Computed values

An O atom (neighbours Ga at 2.00 Å (which has 5 O), In at 2.09 Å (5 O), In at 2.16 Å (6 O), In at 2.44 Å (7 O)) in amorphous In-Ga oxide (In:Ga = 2:1) (defect-free, quenched sample 2) was studied in HSE06 ΔSCF on r²SCAN geometries (remark: not checked against measurements; a learned potential made the glass), where its XPS chemical shift ΔEb of the O 1s level relative to its mean in the defect-free film equals -0.49 eV.

Within HSE06 ΔSCF on r²SCAN+rVV10 geometries, an O atom (in O2; bonded to O, and to Si of the surface) of reacted O2 (turned into CH3O2 (with CH3 from the slab, on Si)) on SiO₂(101) (α-cristobalite, 4.9 Si–CH₃ nm⁻²) (coverage 0.61 per nm²) (remark: not checked against measurements; other products may be lower) is found to have an O 1s CLS relative to O coordinated to 2 H in an isolated H₂O molecule of -1.89 eV.

Within LAK ΔSCF on r²SCAN geometries, an O atom (neighbours Zn at 2.06 Å (which has 5 O), In at 2.15 Å (5 O), In at 2.24 Å (6 O), In at 2.40 Å (5 O); 3.84 Å from the defect) at an O vacancy (charge 0; the missing O was bonded to 4 In; nearest metals In at 1.8 Å, In at 2.0 Å, In at 2.8 Å, In at 2.8 Å and In at 3.7 Å) in amorphous In-Zn mixed oxide with a molar In-to-Zn ratio of 5:1 (remark: not checked against measurements; a learned potential made the glass; the structure isn't a minimum in HSE06; it may ionize in a larger cell; includes a lasting rearrangement of the glass) is found to have a XPS chemical shift ΔEb of the O 1s level relative to its mean in the defect-free film of -0.17 eV.

An O atom (neighbours Ga at 1.80 Å (which has 4 O), Ga at 1.89 Å (5 O), Ga at 1.94 Å (3 O); 3.1 Å from the defect) at an O vacancy holding one H (charge -1; as H on metal; the missing O was bonded to 2 Ga and 2 Zn; nearest metals Ga at 1.5 Å, Ga at 1.6 Å, Zn at 1.9 Å, Zn at 2.4 Å and Zn at 2.9 Å) in amorphous Ga-Zn mixed oxide with a molar Ga-to-Zn ratio of 1:1 was studied in LAK ΔSCF on r²SCAN geometries (remark: not checked against measurements; a learned potential made the glass; metals trap two of the electrons, and in HSE06 such forms are almost never as stable as charge +1; without the cell's charged background, about 0.2 eV higher per unit of positive charge), where its XPS chemical shift ΔEb of the O 1s level relative to its mean in the defect-free film equals -0.70 eV.

A Mg–H defect pair (Mg(Zn)–Hᵢ) in monoclinic IGZO (#10) (Ga and Zn ordered in rows, charge +1, atom: O with 1 H at 0.97 Å, 1 Ga at 1.95 Å, 1 Mg at 2.02 Å and 1 Zn at 2.10 Å, 1.0 Å from the defect) was studied in PBEsol ΔSCF on r²SCAN geometries (remark: such values missed their lab check), where its O 1s BE shift referenced to the same crystallographic site in the pristine host equals 2.17 eV and its O 1s core-level binding energy shift relative to the average over O sites in the perfect crystal equals 2.26 eV.

Within r²SCAN ΔSCF, an O atom (neighbours Ga at 1.84 Å (which has 5 O), Ga at 1.85 Å (4 O), Zn at 2.16 Å (5 O), Zn at 2.44 Å (5 O)) in amorphous In-Ga-Zn oxide (In:Ga:Zn = 1:2:1) (defect-free, quenched sample 1) (remark: not checked against measurements; a learned potential made the glass) is found to have a XPS chemical shift ΔEb of the O 1s level relative to its mean in the defect-free film of -0.11 eV.

Within HSE06 ΔSCF on r²SCAN geometries, an O atom (neighbours Ga at 1.96 Å (which has 6 O), Ga at 1.98 Å (5 O), In at 2.18 Å (6 O), In at 2.26 Å (5 O)) in amorphous In-Ga oxide (In:Ga = 1:2) (defect-free, quenched sample 1) (remark: not checked against measurements; a learned potential made the glass) is found to have a XPS chemical shift ΔEb of the O 1s level relative to its mean in the defect-free film of 0.18 eV.

Within LAK ΔSCF on r²SCAN geometries, the O atom (of those within 4 Å) whose 1s level changes most at an O vacancy (charge +2) in In-Ga-Zn oxide (amorphous, 10:1:1 metal atomic ratio) (remark: not checked against measurements; a learned potential made the glass; without the cell's charged background, about 0.2 eV higher per unit of positive charge; some sites aren't minima in HSE06; some sites include a lasting rearrangement of the glass) is found to have an avg. ΔBE(O 1s) (16 sites, vs. mean O BE of the defect-free film) of 0.43 eV, an O 1s core-level binding energy shift relative to the O average in the defect-free film (minimum over 16 sites) of -0.27 eV, a highest of 16 site-resolved oxygen 1s binding-energy shifts, with the oxygen mean in the defect-free film taken as zero of 1.16 eV, an average O 1s binding energy of the 3 sites bonded to 3 In and 1 Zn minus the average for O in the defect-free film of 0.45 eV and an O 1s BE shift vs. the defect-free film's O mean (average of the 6 sites with 4 In as bonded neighbors) of 0.31 eV.

An O atom (neighbours In at 2.09 Å (which has 4 O), In at 2.18 Å (5 O), In at 2.21 Å (6 O), In at 2.26 Å (5 O); 2.44 Å from the defect) at an O vacancy holding one H (charge +1; as H on metal; the missing O was bonded to 4 In; nearest metals In at 2.1 Å, In at 2.2 Å, In at 2.6 Å, In at 3.0 Å and In at 3.5 Å) in amorphous In-Zn mixed oxide with a molar In-to-Zn ratio of 2:1 was studied in LAK ΔSCF on r²SCAN geometries (remark: not checked against measurements; a learned potential made the glass; without the cell's charged background, about 0.2 eV higher per unit of positive charge), where its XPS chemical shift ΔEb of the O 1s level relative to its mean in the defect-free film equals 0.58 eV.

An O atom (bonded to 2 Si at 1.62 Å with an angle of 142°; 5.5 Å into the amorphous SiO2 from the interface) in a stack of SiO2 on relaxed Si0.75Ge0.25(001) was studied in r²SCAN ΔSCF on HSE06 geometries (remark: atoms' shifts narrowly missed their lab check; one small model of the interface; the alloy is an ordered stand-in), where its O 1s core-level shift with respect to the mean binding energy in the a-SiO₂ interior equals 0.09 eV.

Within r²SCAN ΔSCF, an O atom (neighbours Zn at 1.94 Å (which has 4 O), In at 2.07 Å (5 O), In at 2.11 Å (5 O); 2.54 Å from the defect) at interstitial H (charge -1; as H on metal; nearest metals Ga at 1.6 Å, In at 2.2 Å, Zn at 2.5 Å, In at 3.4 Å and Ga at 3.5 Å) in amorphous In-Ga-Zn oxide (In:Ga:Zn = 1:1:4) (remark: not checked against measurements; a learned potential made the glass; usually not the lowest form at this charge; includes a lasting rearrangement of the glass; without the cell's charged background, about 0.2 eV higher per unit of positive charge) is found to have a XPS chemical shift ΔEb of the O 1s level relative to its mean in the defect-free film of -0.58 eV.

An O atom (bonded to 3 Al at 1.75 to 2.14 Å; 3.6 Å from the defect's centre; 1.2 Å into the amorphous Al2O3 from the interface) at interstitial H (charge -1; 0.5 Å into the amorphous Al2O3 from the interface) in a stack of amorphous Al₂O₃/amorphous SiO₂ heterostructure was studied in r²SCAN ΔSCF on HSE06 geometries (remark: atoms' shifts narrowly missed their lab check; one small model of the interface; includes a wider rearrangement of the stack), where its ΔEB(O 1s) referenced to the average line position inside the a-Al₂O₃ layer without the defect equals -0.69 eV.

Within r²SCAN ΔSCF, an O atom (bonded to 1 Al at 1.81 Å and 2 Mo at 1.97 to 2.06 Å; 2.5 Å from the defect's centre; 1.3 Å outside the electrode's outer plane) at a Mo vacancy (0.3 Å outside the electrode's outer plane) in a stack of Mo(110)/amorphous Al₂O₃/Mo(110) with an excess of 6.2 O atoms nm⁻² (remark: atoms' shifts narrowly missed their lab check; one small model of the interface; the stack has a lower, rebuilt form) is found to have an O 1s CLS vs. the same atom with the defect absent of -0.72 eV.

An O atom (neighbours Ga at 1.83 Å (which has 4 O), In at 2.19 Å (5 O), In at 2.21 Å (6 O), In at 2.58 Å (6 O)) in In-Ga-Zn oxide (amorphous, 2:1:1 metal atomic ratio) (defect-free, quenched sample 5) was studied in HSE06 ΔSCF on r²SCAN geometries (remark: not checked against measurements; a learned potential made the glass), where its XPS chemical shift ΔEb of the O 1s level relative to its mean in the defect-free film equals -0.05 eV.

Within HSE06 ΔSCF on r²SCAN geometries, a B–O defect pair (B(Si)–O(N)) in β-silicon nitride (#176) (charge 0, on the N site with 3 Si at 1.73 Å, atom: O with 2 Si at 1.65 Å, part of the defect) (remark: such values missed their lab check) is found to have an O 1s XPS chemical shift vs. O on the N site (q = +1) of -2.40 eV.

Zr at the Y position in cubic yttrium oxide (#206) (charge +1, on the Y site with 6 O at 2.25 to 2.33 Å, atom: O with 1 Zr at 2.11 Å and 3 Y at 2.32 to 2.39 Å, 2.1 Å from the defect) was studied in PBEsol ΔSCF on r²SCAN geometries (remark: such values missed their lab check), where its EB(O 1s) − EB(O 1s, perfect crystal) equals 0.57 eV.